orthorhombic BaSrAu3 (space group Amm2, #38)
functional: MACE-MPA-0 (machine-learned potential)
volume: 30 A^3/atom

orthorhombic Y2Fe3CoGe4 (space group C222, #21)
functional: MACE-MPA-0 (machine-learned potential)
volume: 16 A^3/atom

orthorhombic Cs2Na2HfSe4 (space group C222, #21), fixed Cs2Ag2HfSe4 cell
functional: PBEsol
hole effective mass (harmonic mean over directions): 1.131 m_e

orthorhombic Nb2RuIrO8 (space group Imm2, #44), biaxial ε∥ = +1%, (001) plane
functional: r2SCAN
total magnetic moment per atom: 0.1 Bohr magnetons per atom

MgCd3S2Se2 (space group R3m)
functional: PET-OMat-S (machine-learned potential)
enthalpy of formation: -0.8 eV/atom

TaTiPtAl3 (space group P-6m2)
functional: PBEsol+DMFT
largest persistent d-electron local moment in the paramagnet: 0.298 Bohr magnetons
largest unscreened (instantaneous) d-shell local moment: 1.656 Bohr magnetons
ratio of the quasiparticle effective mass to the band mass: 1.129

Hf2CS MAX phase (space group P63/mmc)
functional: WC
mean density of states in a window of roughly ±0.2 eV centred on EF: 0.174 states/eV per atom

rhombohedral Zr2NbMo3 (space group R-3m, #166)
functional: PET-MAD-S 1.6 (machine-learned potential)
arithmetic mean of the Voigt and Reuss shear moduli: 58.40 GPa
isotropic Young's modulus in the Voigt–Reuss–Hill (VRH) scheme: 153.1 GPa
C11: 212.2 GPa
C12: 101.8 GPa
C13: 84.52 GPa
C33: 249.8 GPa